Computed values

- cubic GaAs, point defect Ir_Ga, charge state +1, 1 unpaired electron: r²SCAN (remark: rough, as its electronic state depends on the k-points) distance from Ir to As (the 3 nearest As) 2.38 Å, stretching force constant between Ir and As (the 3 nearest As) 9.5 eV/Å², distance from Ir to As (the 4th nearest As) 2.40 Å, stretching force constant between Ir and As (the 4th nearest As) 8.2 eV/Å²